Computed values

According to r2SCAN+rVV10, KSr2ZrCu3Zn in P3m1 has a ρ of 3.90 g cm⁻³, a signed distance to the hull of all other phases (positive above) of 47 meV/atom, an E_coh of 3.20 eV per atom and a N(EF) of 0.66 per eV per atom. According to r2SCAN, ScPd7 in Cmmm has a ρ of 10.72 g cm⁻³, a signed distance to the hull of all other phases (positive above) of 1 meV/atom, an E_coh of 4.55 eV per atom and a N(EF) of 0.98 per eV per atom. According to r2SCAN+rVV10, ordered Cd0.75Zn0.25Te in P-43m has a ρ of 5.77 g cm⁻³, a signed distance to the hull of all other phases (positive above) of 8 meV/atom and an E_coh of 2.47 eV per atom. According to r2SCAN+D4, V2W2O11 in P-1 has a ρ of 5.28 g cm⁻³ and a signed distance to the hull of all other phases (positive above) of 40 meV/atom. At the r2SCAN level, Ta8Nb4N12H in Amm2 (no spin) shows a ρ of 12.81 g cm⁻³, an E_coh of 7.14 eV per atom and a N(EF) of 0.064 per eV per atom. At the r2SCAN level, BaPd4Ge12 in Im-3 shows a ρ of 7.18 g cm⁻³, a signed distance to the hull of all other phases (positive above) of 99 meV/atom, an E_coh of 4.04 eV per atom and a N(EF) of 0.48 per eV per atom. At the r2SCAN level, LaSiO3 in P21/c (ISPIN = 1) shows a ρ of 4.03 g cm⁻³ and an E_coh of 6.57 eV per atom. At the r2SCAN level, Hf2Ti in P63/mmc shows a ρ of 10.92 g cm⁻³, a signed distance to the hull of all other phases (positive above) of 19 meV/atom, an E_coh of 5.83 eV per atom and a N(EF) of 0.68 per eV per atom. According to r2SCAN, LaPd5Hg2 in I4/mmm has a ρ of 12.24 g cm⁻³, an E_coh of 3.66 eV per atom and a N(EF) of 0.42 per eV per atom. According to r2SCAN, ordered Ba0.5Ca0.5Sc3Au4Ge4 in P3 has a ρ of 8.90 g cm⁻³, a signed distance to the hull of all other phases (positive above) of 56 meV/atom and an E_coh of 4.34 eV per atom. According to r2SCAN+rVV10, AgIn3Se5 in C2221 has a ρ of 5.55 g cm⁻³, a signed distance to the hull of all other phases (positive above) of 84 meV/atom and an E_coh of 3.25 eV per atom. According to r2SCAN, ilmenite-type KSbO3 has a ρ of 4.51 g cm⁻³, a signed distance to the hull of all other phases (positive above) of 6 meV/atom and an E_coh of 4.16 eV per atom. At the r2SCAN level, Ti4Pd20AgAu11In4 in P2 shows a ρ of 13.08 g cm⁻³, a signed distance to the hull of all other phases (positive above) of 17 meV/atom, an E_coh of 4.22 eV per atom and a N(EF) of 0.17 per eV per atom. At the r2SCAN level, Lu3Ag3Sb4 in P63mc (ISPIN = 1) shows a ρ of 8.74 g cm⁻³, an E_coh of 3.80 eV per atom and a N(EF) of 0.138 per eV per atom. At the r2SCAN level, YV31C32 in Pm-3m shows a ρ of 5.85 g cm⁻³, a signed distance to the hull of all other phases (positive above) of 120 meV/atom, an E_coh of 6.62 eV per atom and a N(EF) of 0.48 per eV per atom. At the r2SCAN0 level, Ba7Ca8ZnO16 in P21 shows a ρ of 4.89 g cm⁻³. At the r2SCAN level, Y7Co8O24 in Cm shows a ρ of 5.98 g cm⁻³, a signed distance to the hull of all other phases (positive above) of 63 meV/atom and an E_coh of 5.83 eV per atom. At the r2SCAN level, ScBe4C2N in R3m shows a ρ of 3.11 g cm⁻³, a signed distance to the hull of all other phases (positive above) of 53 meV/atom and an E_coh of 5.61 eV per atom. At the r2SCAN level, La4Sc4PSe10Br in P1 shows a ρ of 5.23 g cm⁻³, a signed distance to the hull of all other phases (positive above) of 52 meV/atom and an E_coh of 5.19 eV per atom. According to r2SCAN+rVV10, ordered Ge0.125Si0.875 in I213 has a ρ of 2.75 g cm⁻³, a signed distance to the hull of all other phases (positive above) of 3 meV/atom and an E_coh of 4.72 eV per atom. At the r2SCAN+rVV10 level, LiYMgSe3 in C2/m shows a ρ of 4.50 g cm⁻³, a signed distance to the hull of all other phases (positive above) of 13 meV/atom and an E_coh of 4.44 eV per atom. According to r2SCAN+rVV10, Li3NdOSe2 in P4/nmm has a ρ of 4.55 g cm⁻³. According to r2SCAN+rVV10, Li6CdTe4 in Fd-3m has a ρ of 3.86 g cm⁻³, a signed distance to the hull of all other phases (positive above) of 108 meV/atom, an E_coh of 2.86 eV per atom and a N(EF) of 0.09 per eV per atom. According to r2SCAN, La3O4(NO3) in P-1 has a ρ of 4.95 g cm⁻³, a signed distance to the hull of all other phases (positive above) of 8 meV/atom and an E_coh of 5.98 eV per atom. According to r2SCAN, Nb3V7O20 in Cm has a ρ of 5.05 g cm⁻³, a signed distance to the hull of all other phases (positive above) of 14 meV/atom, an E_coh of 6.37 eV per atom and a N(EF) of 0.17 per eV per atom. According to r2SCAN+U, Mn2Cr5SbO12 in P-1 has a ρ of 5.41 g cm⁻³ and a signed distance to the hull of all other phases (positive above) of 63 meV/atom. At the r2SCAN level, CaGd2Mg2Si3O12 in I41/acd shows a ρ of 5.06 g cm⁻³, a signed distance to the hull of all other phases (positive above) of -10 meV/atom and an E_coh of 6.43 eV per atom. At the r2SCAN level, HfN in P63/mmc shows a ρ of 13.75 g cm⁻³, an E_coh of 7.49 eV per atom and a N(EF) of 0.10 per eV per atom. In the lab, HfN (Fm-3m) shows a density of 14 g/cm³ (theoretical density). In the lab, HfN (NaCl type, Fm-3m) shows a cohesive energy of 8.03 eV per atom. At the r2SCAN level, Ta4WC4 in I4/m shows a ρ of 14.88 g cm⁻³, a signed distance to the hull of all other phases (positive above) of 27 meV/atom, an E_coh of 8.39 eV per atom and a N(EF) of 0.23 per eV per atom. According to PBEsol, CaFe2P2 in I4/mmm has a ρ of 5.13 g cm⁻³ and a N(EF) of 0.38 per eV per atom. According to r2SCAN+rVV10, ordered In0.2Al0.8Sb in Imm2 has a ρ of 4.57 g cm⁻³, a signed distance to the hull of all other phases (positive above) of 3 meV/atom and an E_coh of 3.39 eV per atom. At the r2SCAN+rVV10 level, YIn30MoSe40S8 in P1 shows a ρ of 5.83 g cm⁻³, a signed distance to the hull of all other phases (positive above) of 86 meV/atom and an E_coh of 3.44 eV per atom.